Calculated properties

Calculations on CrHfS$_6$Sc$_2$ (R3) with DFT (r2SCAN) yield a principal EFG component V$_{zz}$ at the Cr site of -5.80 ×10²¹ V/m², a η$_Q$(Cr) of 0.06, an absolute value of the nuclear quadrupole coupling constant of chromium of 21.0 MHz, a max. NQR freq. (Cr) of 10.5 MHz, a principal EFG component V$_{zz}$ at the Hf site of -8.44 ×10²¹ V/m² and a η$_Q$(Hf) of 0.28.

Calculations on F$_4$GeMg (C2) with r2SCAN+rVV10 yield a principal EFG component V$_{zz}$ at the Ge site of -18.6 ×10²¹ V/m², a η$_Q$(Ge) of 0.39, an absolute value of the nuclear quadrupole coupling constant of germanium of 88.2 MHz and a max. NQR freq. (Ge) of 14.5 MHz.

With DFT (r2SCAN), we obtain for GaLaPtZn$_2$ (Imm2) a principal EFG component V$_{zz}$ at the La site of 10.8 ×10²¹ V/m², a η$_Q$(La) of 0.22, an absolute value of the nuclear quadrupole coupling constant of lanthanum of 54.0 MHz, a max. NQR freq. (La) of 11.5 MHz, a principal EFG component V$_{zz}$ at the Ga site of 4.10 ×10²¹ V/m² and a η$_Q$(Ga) of 0.73.

Calculations on LuNbO$_6$Sr$_2$ double perovskite with DFT (r2SCAN) yield a principal EFG component V$_{zz}$ at the Sr site of -4.45 ×10²¹ V/m², a η$_Q$(Sr) of 0.43, an absolute value of the nuclear quadrupole coupling constant of strontium of 32.8 MHz, a max. NQR freq. (Sr) of 5.39 MHz, a principal EFG component V$_{zz}$ at the Lu site of 2.55 ×10²¹ V/m² and a η$_Q$(Lu) of 0.18.

Calculations on SrAgTe2S4 (I-42m) with DFT (r2SCAN) yield a principal EFG component V$_{zz}$ at the Te site of -69.7 ×10²¹ V/m², a η$_Q$(Te) of 0.00, a principal EFG component V$_{zz}$ at the S site of 16.2 ×10²¹ V/m², a η$_Q$(S) of 0.33, an absolute value of the nuclear quadrupole coupling constant of sulfur of 27.1 MHz and a max. NQR freq. (S) of 13.8 MHz.

With r2SCAN+rVV10, we obtain for As$_3$Bi$_4$Se (Pm) a principal EFG component V$_{zz}$ at the Se site of 6.28 ×10²¹ V/m² and a η$_Q$(Se) of 0.29.

Calculations on AcZn2PN4 (I-42m) with DFT (r2SCAN) yield a principal EFG component V$_{zz}$ at the P site of -0.29 ×10²¹ V/m², a η$_Q$(P) of 0.00, a principal EFG component V$_{zz}$ at the N site of -4.81 ×10²¹ V/m², a η$_Q$(N) of 0.16, an absolute value of the nuclear quadrupole coupling constant of nitrogen of 2.38 MHz and a max. NQR freq. (N) of 1.88 MHz.

Calculations on Rb2NiBr4Cl2 (I4/mmm) with r2SCAN+U+rVV10 yield a principal EFG component V$_{zz}$ at the Rb site of 0.40 ×10²¹ V/m², a η$_Q$(Rb) of 0.00, an absolute value of the nuclear quadrupole coupling constant of rubidium of 1.30 MHz, a max. NQR freq. (Rb) of 0.651 MHz, a principal EFG component V$_{zz}$ at the Ni site of 0.50 ×10²¹ V/m² and a η$_Q$(Ni) of 0.00.

With r2SCAN+rVV10, we obtain for AuK$_4$P$_2$Rb (P6$_3$/mmc) a principal EFG component V$_{zz}$ at the Rb site of 4.70 ×10²¹ V/m², a η$_Q$(Rb) of 0.00, an absolute value of the nuclear quadrupole coupling constant of rubidium of 15.2 MHz, a max. NQR freq. (Rb) of 7.59 MHz, a principal EFG component V$_{zz}$ at the P site of 2.66 ×10²¹ V/m² and a η$_Q$(P) of 0.00.

Calculations on TmNiGe3 (Cmmm) with DFT (r2SCAN) yield a principal EFG component V$_{zz}$ at the Ni site of -3.20 ×10²¹ V/m², a η$_Q$(Ni) of 0.18, an absolute value of the nuclear quadrupole coupling constant of nickel of 12.5 MHz and a max. NQR freq. (Ni) of 6.30 MHz.

Calculations on Ga$_2$I$_6$InTl$_3$ (C2/m) with r2SCAN+rVV10 yield a principal EFG component V$_{zz}$ at the In site of 1.30 ×10²¹ V/m², a η$_Q$(In) of 0.21, an absolute value of the nuclear quadrupole coupling constant of indium of 24.3 MHz, a max. NQR freq. (In) of 4.04 MHz, a principal EFG component V$_{zz}$ at the Ga site of -0.47 ×10²¹ V/m² and a η$_Q$(Ga) of 0.67.

With DFT (r2SCAN), we obtain for YRh2Ge (P63/mmc) a principal EFG component V$_{zz}$ at the Rh site of 4.91 ×10²¹ V/m² and a η$_Q$(Rh) of 0.94.

Calculations on AuTa$_2$Zn (P4mm) with DFT (r2SCAN) yield a principal EFG component V$_{zz}$ at the Zn site of -2.54 ×10²¹ V/m², a η$_Q$(Zn) of 0.00, an absolute value of the nuclear quadrupole coupling constant of zinc of 7.49 MHz and a max. NQR freq. (Zn) of 2.25 MHz.

Calculations on Al$_4$Ga$_2$Sr$_3$ (C2/m) with DFT (r2SCAN) yield a principal EFG component V$_{zz}$ at the Ga site of 4.79 ×10²¹ V/m², a η$_Q$(Ga) of 0.29, an absolute value of the nuclear quadrupole coupling constant of gallium of 19.8 MHz and a max. NQR freq. (Ga) of 10.0 MHz.

With DFT (r2SCAN), we obtain for ScNiRuZn (Pmmm) a principal EFG component V$_{zz}$ at the Sc site of 1.86 ×10²¹ V/m², a η$_Q$(Sc) of 0.69, an absolute value of the nuclear quadrupole coupling constant of scandium of 9.87 MHz, a max. NQR freq. (Sc) of 2.01 MHz, a principal EFG component V$_{zz}$ at the Ni site of -3.18 ×10²¹ V/m² and a η$_Q$(Ni) of 0.55.

Calculations on CaInPt$_2$Si (P4/nmm) with DFT (r2SCAN) yield a principal EFG component V$_{zz}$ at the Ca site of 1.67 ×10²¹ V/m², a η$_Q$(Ca) of 0.00, an absolute value of the nuclear quadrupole coupling constant of calcium of 1.65 MHz, a max. NQR freq. (Ca) of 0.353 MHz, a principal EFG component V$_{zz}$ at the In site of -5.37 ×10²¹ V/m² and a η$_Q$(In) of 0.00.

Calculations on CoRh$_2$Ti$_3$ (P4/mmm) with DFT (r2SCAN) yield a principal EFG component V$_{zz}$ at the Co site of 2.12 ×10²¹ V/m², a η$_Q$(Co) of 0.00, an absolute value of the nuclear quadrupole coupling constant of cobalt of 21.5 MHz, a max. NQR freq. (Co) of 4.60 MHz, a principal EFG component V$_{zz}$ at the Rh site of -1.56 ×10²¹ V/m² and a η$_Q$(Rh) of 0.00.

With DFT (r2SCAN), we obtain for CaAu2P4 (Fddd) a principal EFG component V$_{zz}$ at the Ca site of -2.00 ×10²¹ V/m², a η$_Q$(Ca) of 0.34, an absolute value of the nuclear quadrupole coupling constant of calcium of 1.97 MHz, a max. NQR freq. (Ca) of 0.418 MHz, a principal EFG component V$_{zz}$ at the P site of -8.15 ×10²¹ V/m² and a η$_Q$(P) of 0.69.

With DFT (r2SCAN), we obtain for AgAl$_7$ (P-1) a principal EFG component V$_{zz}$ at the Ag site of -0.59 ×10²¹ V/m² and a η$_Q$(Ag) of 0.29.

Calculations on GdI$_6$Sb (C2) with r2SCAN+rVV10 yield a principal EFG component V$_{zz}$ at the Gd site of 0.62 ×10²¹ V/m², a η$_Q$(Gd) of 0.60, an absolute value of the nuclear quadrupole coupling constant of gadolinium of 19.2 MHz, a max. NQR freq. (Gd) of 10.1 MHz, a principal EFG component V$_{zz}$ at the Sb site of -1.27 ×10²¹ V/m² and a η$_Q$(Sb) of 0.36.

With r2SCAN+U, we obtain for Co$_2$Fe$_3$O$_{24}$P$_6$Ti (R3) a principal EFG component V$_{zz}$ at the Ti site of 0.83 ×10²¹ V/m², a η$_Q$(Ti) of 0.31, an absolute value of the nuclear quadrupole coupling constant of titanium of 4.98 MHz and a max. NQR freq. (Ti) of 1.06 MHz.

Calculations on BaO$_8$PbS$_2$ (Pmc2$_1$) with DFT (r2SCAN) yield a principal EFG component V$_{zz}$ at the Ba site of -9.66 ×10²¹ V/m², a η$_Q$(Ba) of 0.24, an absolute value of the nuclear quadrupole coupling constant of barium of 55.1 MHz, a max. NQR freq. (Ba) of 27.8 MHz, a principal EFG component V$_{zz}$ at the Pb site of -3.86 ×10²¹ V/m² and a η$_Q$(Pb) of 0.77.

With DFT (r2SCAN), we obtain for La2YAlO (P4/mmm) a principal EFG component V$_{zz}$ at the La site of -6.68 ×10²¹ V/m², a η$_Q$(La) of 0.25, an absolute value of the nuclear quadrupole coupling constant of lanthanum of 33.3 MHz, a max. NQR freq. (La) of 7.09 MHz, a principal EFG component V$_{zz}$ at the Y site of -9.71 ×10²¹ V/m² and a η$_Q$(Y) of 0.00.

Calculations on CuGe$_3$La$_2$Ni$_4$ (P-4m2) with DFT (r2SCAN) yield a principal EFG component V$_{zz}$ at the La site of -4.10 ×10²¹ V/m², a η$_Q$(La) of 0.05, an absolute value of the nuclear quadrupole coupling constant of lanthanum of 20.4 MHz, a max. NQR freq. (La) of 4.38 MHz, a principal EFG component V$_{zz}$ at the Cu site of 3.86 ×10²¹ V/m² and a η$_Q$(Cu) of 0.00.

With DFT (r2SCAN), we obtain for CuGa$_2$Y (Cmmm) a principal EFG component V$_{zz}$ at the Y site of 1.82 ×10²¹ V/m², a η$_Q$(Y) of 0.27, a principal EFG component V$_{zz}$ at the Cu site of -0.94 ×10²¹ V/m², a η$_Q$(Cu) of 0.26, an absolute value of the nuclear quadrupole coupling constant of copper of 5.02 MHz and a max. NQR freq. (Cu) of 2.54 MHz.

Calculations on Ga$_8$In$_6$Sn (R-3) with DFT (r2SCAN) yield a principal EFG component V$_{zz}$ at the In site of -5.65 ×10²¹ V/m², a η$_Q$(In) of 0.54, an absolute value of the nuclear quadrupole coupling constant of indium of 106 MHz, a max. NQR freq. (In) of 17.2 MHz, a principal EFG component V$_{zz}$ at the Sn site of -6.74 ×10²¹ V/m² and a η$_Q$(Sn) of 0.00.

With r2SCAN+U, we obtain for CrF$_6$FeTl$_2$ (I4/mmm) a principal EFG component V$_{zz}$ at the Tl site of 1.90 ×10²¹ V/m², a η$_Q$(Tl) of 0.00, a principal EFG component V$_{zz}$ at the Fe site of 14.7 ×10²¹ V/m², a η$_Q$(Fe) of 0.00, a principal EFG component V$_{zz}$ at the Cr site of -3.62 ×10²¹ V/m² and a η$_Q$(Cr) of 0.00.

Calculations on GaPd$_3$Pt (Pnma) with DFT (r2SCAN) yield a principal EFG component V$_{zz}$ at the Ga site of 5.63 ×10²¹ V/m², a η$_Q$(Ga) of 0.06, an absolute value of the nuclear quadrupole coupling constant of gallium of 23.3 MHz and a max. NQR freq. (Ga) of 11.7 MHz.

Calculations on Ba$_3$H$_{12}$Rh$_2$ (P-3m1) with DFT (r2SCAN) yield a principal EFG component V$_{zz}$ at the Rh site of -0.57 ×10²¹ V/m² and a η$_Q$(Rh) of 0.00.

Calculations on Ta2Ir2Au (P4/mbm) with DFT (r2SCAN) yield a principal EFG component V$_{zz}$ at the Ta site of 29.6 ×10²¹ V/m², a η$_Q$(Ta) of 0.33, an absolute value of the nuclear quadrupole coupling constant of tantalum of 2266 MHz and a max. NQR freq. (Ta) of 480 MHz.

With DFT (r2SCAN), we obtain for BeMoN$_2$ (P6$_3$mc) a principal EFG component V$_{zz}$ at the Be site of -0.76 ×10²¹ V/m², a η$_Q$(Be) of 0.00, an absolute value of the nuclear quadrupole coupling constant of beryllium of 0.974 MHz, a max. NQR freq. (Be) of 0.487 MHz, a principal EFG component V$_{zz}$ at the Mo site of -5.39 ×10²¹ V/m² and a η$_Q$(Mo) of 0.00.

With DFT (r2SCAN), we obtain for AlCu$_5$ (Amm2) a principal EFG component V$_{zz}$ at the Al site of 0.10 ×10²¹ V/m², a η$_Q$(Al) of 0.02, an absolute value of the nuclear quadrupole coupling constant of aluminum of 0.357 MHz and a max. NQR freq. (Al) of 0.107 MHz.